Computed values

Cs2NiMnBr6 (R-3m) was studied in r2SCAN+U+rVV10, where its magnetisation equals 0.12 T.

KCdBe2F8 (C2/m) was studied in r2SCAN, where its magnetisation equals 0.078 T.

Na2PuBr2Cl4 (C2/m) was studied in r2SCAN+U, where its magnetisation equals 0.17 T.

C20H28N4NiO14 (P-1) was studied in r2SCAN+rVV10, where its magnetisation equals 0.041 T.

Within r2SCAN, PdTaF6 (I4/mmm) is found to have a magnetisation of 0.072 T.

Within r2SCAN, ThMn12-type ZrFe12 is found to have a magnetisation of 2.10 T and a spin polarisation at Fermi level of -41 %.

SrPa2Se5 (I4/mcm) was studied in r2SCAN+rVV10, where its magnetisation equals 0.11 T and its spin polarisation at Fermi level equals 100 %.

Within r2SCAN, Y3InGe2 (Pnma) is found to have a magnetisation of 0.032 T and a spin polarisation at Fermi level of 6 %.

Fe4NiPd2Pt2 (C2/m) was studied in r2SCAN, where its magnetisation equals 1.41 T and its spin polarisation at Fermi level equals -57 %.

RbK2ZnF6 (P21/c) was studied in r2SCAN, where its magnetisation equals 0.068 T and its spin polarisation at Fermi level equals -100 %.

Within r2SCAN, YSc2MgN (P4/mmm) is found to have a magnetisation of 0.038 T and a spin polarisation at Fermi level of -39 %.

Cs3Am2Cl8 (P-1) was studied in r2SCAN+rVV10, where its magnetisation equals 0.33 T and its spin polarisation at Fermi level equals 100 %.

Within r2SCAN, Ti3Co4Sn (P4/mmm) is found to have a magnetisation of 0.42 T and a spin polarisation at Fermi level of 92 %.

Within r2SCAN, BeAm2Si2O7 (P-421m) is found to have a magnetisation of 1.08 T.

VMnRh2 (P4/mmm) was studied in r2SCAN, where its magnetisation equals 0.55 T and its spin polarisation at Fermi level equals -7 %.

AcScRuO6 (P312) was studied in r2SCAN, where its magnetisation equals 0.18 T and its spin polarisation at Fermi level equals 100 %.

Mg2InUS6 (R3) was studied in r2SCAN, where its magnetisation equals 0.053 T.

Within r2SCAN, CaY2 (I4/mmm) is found to have a magnetisation of 0.075 T and a spin polarisation at Fermi level of -28 %.

YbRuIrSi2 (I-4m2) was studied in r2SCAN, where its magnetisation equals 0.042 T and its spin polarisation at Fermi level equals -57 %.

Within r2SCAN+U, Mg30SnVO32 (P4/mmm) is found to have a magnetisation of 0.057 T.

Na2PuSnTe4 (P2/m) was studied in r2SCAN+rVV10, where its magnetisation equals 0.005 T and its spin polarisation at Fermi level equals -10 %.

Within r2SCAN, Sc6AgTe2 (P-62m) is found to have a magnetisation of 0.029 T and a spin polarisation at Fermi level of -5 %.

Cs3Na2PuCl9 (P-3m1) was studied in r2SCAN+rVV10, where its magnetisation equals 0.10 T.

Within r2SCAN+rVV10, Tl3MnPu2Se6 (C2/m) is found to have a magnetisation of 0.49 T and a spin polarisation at Fermi level of 100 %.